Simulation summary

crystal; symmetry; system; functional; remark; formation energy per atom [eV per atom]
monoclinic indium gallium aluminum nitride In2Ga3Al2N7; Cm; -; PBEsol; -; -0.62
rhombohedral potassium titanium sulfide KTiS2; R3m; -; r2SCAN+D3(BJ); -; -1.65
monoclinic Ag2CdGeSeTe3; Cm; -; HSE06; -; -0.30
trigonal Fe3Co5Pd2 intermetallic; P3m1; -; SevenNet-0 (machine-learned potential); -; 0.14
orthorhombic Fe3Al2 intermetallic; Fdd2; -; r²SCAN; doubtful: it includes the strain energy of another functional's geometry; -0.15
orthorhombic tantalum platinum selenide TaPtSe5; Cmcm; 2D sheet, thickness 1 layer; rev-vdW-DF2; -; -0.45
orthorhombic ordered HfTaTe0.5Se0.5; Imma; -; r2SCAN-L; doubtful: it includes the strain energy of another functional's geometry; -0.64
monoclinic calcium niobium vanadium oxide CaNbVO6; Cm; -; PBEsol; -; -2.81
monoclinic barium strontium hafnium selenide BaSrHfSe4; Pm; -; PBEsol; -; -1.66
hexagonal Y3IrNi2Al3 intermetallic; P-62m; -; PBEsol; -; -0.68
Cd2OS; Pmmn; -; PBEsol; -; -0.75
Ta4Re3Ir; Pmmm; -; LDA; -; -0.37
orthorhombic ordered In2BiSe0.25S0.75; C222; -; r²SCAN; -; -0.29
monoclinic ruthenium bismuth arsenide RuBiAs; P2_1/c; -; HSE06; doubtful: it includes the strain energy of another functional's geometry; -0.21
BaCaAsF; P4/nmm; -; HSE06; -; -2.28
Ta6Ir5Ru3Al2; I4mm; -; TM; -; -0.58
cubic ScPdCu4 intermetallic; F-43m; -; optPBE-vdW; -; -0.35
monoclinic Tl3AlGa2Se4Te2; Cm; -; PET-OMAD-S+D3(BJ) (machine-learned potential); -; -0.24
monoclinic SnSi4Ge4C; Cm; -; r2SCAN+SOC; doubtful: it includes the strain energy of another functional's geometry; 0.20
GaAlSSe2; Cc; -; PET-OMAD-S (machine-learned potential); -; -0.74
In5N4P; R3m; -; PET-OMAD-S (machine-learned potential); -; 0.05
monoclinic Rb3KZn2SnPb; Pm; -; PET-OMat-S (machine-learned potential); -; -0.15
cubic Mn2RuSn intermetallic; F-43m; -; HSE06; doubtful: it includes the strain energy of another functional's geometry; -0.02
monoclinic strontium cadmium phosphide Sr3Cd2P4; C2/m; -; PET-OMat-S+D3(BJ) (machine-learned potential); -; -0.83